A lutetium substitutional on barium (LuBa) in BaZnP<sub>2</sub>O<sub>7</sub> in P-1 (1 in 4) was studied in HISS, where its calculated widest band gap in the vicinity of the Fermi level equals 4.191 eV, its calculated HOMO-LUMO gap equals 2.174 eV, its total spin magnetic moment of the cell equals 1 Bohr magnetons and its max. atomic spin moment m<sub>s</sub> equals 0.105 Bohr magnetons.

Within HSE06 hybrid DFT, Se substituting for S in K2Cd2STe2 in C2/m (1 in 4) is found to have a substitution energy of 0.10 eV.

A (11-20) slab of TlCdAsBr<sub>6</sub> in P312 (3.5 Å film) was studied in HSE06 hybrid DFT, where its calculated electronic band gap equals 2.92 eV.

A neutral arsenic monovacancy (VAs) (site 3 of 3) in ordered AlP<sub>0.25</sub>As<sub>0.75</sub> in Pm (32-atom cell, from the pure elements) was studied in r2SCAN meta-GGA, where its formation enthalpy equals 4.56 eV.

Within vdW-DF-cx, PtNi<sub>2</sub>CuAl<sub>4</sub> in Pmmm is found to have an electronic density of states near the Fermi level (within about 0.4 eV) of 0.320 states/eV per atom.

A neutral iodine self-interstitial (I<sub>i</sub>) in AgTlI<sub>2</sub> in I4/mcm (32-atom cell, from the pure elements) was studied in PET-OMat-S (machine-learned potential), where its formation enthalpy equals 1.13 eV.

Within r²SCAN+rVV10, a neutral selenium monovacancy (VSe) (site 4 of 4) in TaPt<sub>3</sub>Se<sub>8</sub> in P-3m1 (36-atom cell, from the pure elements) is found to have a formation enthalpy of 1.88 eV.

A (110)-oriented slab of Sr<sub>2</sub>Au<sub>2</sub>Bi (about 14 Å thick (on the ordered crystal's own axes), with La for the outermost Sr) was studied in r2SCAN meta-GGA (remark: doubtful), where its WF equals 2.86 eV.

Within DFT (PBEsol), BaSrSbI in R3m is found to have an electron effective mass m* of 0.37 m0.

Within DFT (PBEsol), a (010) slab of SrAuSbTe<sub>3</sub> in P2<sub>1</sub>/m (8.8 Å film) is found to have a surface energy per unit area of 0.37 J/m2.

A rhenium substitutional on palladium (RePd) in PdSe<sub>2</sub> in Pa-3 (1 in 8) was studied in TM (remark: doubtful: it includes the strain energy of another functional's geometry), where its substitution energy equals 0.25 eV.

Au8AgIn2 in Immm was studied in r²SCAN+SOC, where its electronic density of states near the Fermi level (within about 0.4 eV) equals 0.315 states/eV per atom.

Within HSE06 hybrid DFT, FeAl in Imma (remark: doubtful: the cells may be in different spin or electronic states, so their differences needn't come from the stated change) is found to have a net magnetic moment μ of 1.24 μB/atom.

A neutral Cu vacancy (next to 2 Ag, 5 Al and 5 Cu) in AgCu2Al5 in Cm (24-atom cell) was studied in SCAN+rVV10, where its electronic density of states near the Fermi level (within about 0.4 eV) equals 0.292 states/eV per atom.

Within WC, Na<sub>3</sub>YCl<sub>6</sub> in R-3 is found to have an enthalpy of formation of -2.06 eV/atom.

Within PBEsol+D3(BJ), the (11-20) surface of RbNaHg2Br6 in R-3 (10.7 Å film) is found to have an ionization potential (IP) of 6.56 eV.

Within DFT-LDA, a (11-20) slab of HgZn<sub>2</sub>S<sub>3</sub> in R3m (7.8 Å film) is found to have an ionization potential (IP) of 6.18 eV.

A neutral antimony monovacancy (VSb) in Au<sub>5</sub>SiSb in P4/mmm (28-atom cell, from the pure elements) was studied in r²SCAN-L (remark: doubtful: it includes the strain energy of another functional's geometry), where its formation enthalpy equals -0.09 eV.

Within HSE06 hybrid DFT, Ti<sub>5</sub>Ge<sub>3</sub> in P6<sub>3</sub>/mcm is found to have an electronic density of states near the Fermi level (within about 0.4 eV) of 0.432 states/eV per atom.

A titanium substitutional on tantalum (TiTa) in Ta<sub>2</sub>Nb<sub>2</sub>Ru in I4/mmm (1 in 10) was studied in r2SCAN meta-GGA, where its electronic density of states near the Fermi level (within about 0.4 eV) equals 0.638 states/eV per atom.

Ta<sub>11</sub>CdS<sub>24</sub> in P-62m was studied in r²SCAN+D3(BJ), where its a equals 5.846 Å and its lattice constant c equals 23.82 Å.

Within r²SCAN+SOC, a (110) slab of Sc<sub>2</sub>Zr<sub>3</sub>C<sub>4</sub> in C2/m (12.5 Å film) is found to have a WF of 3.42 eV.

The (0001) surface of VMo6 in R-3m (18.8 Å film) was studied in HISS, where its WF equals 3.95 eV.

Within mBEEF, a (11-20) slab of Rb<sub>2</sub>NaRhBr<sub>6</sub> in P-3m1 (11.0 Å film) is found to have an ionization potential (IP) of 6.33 eV.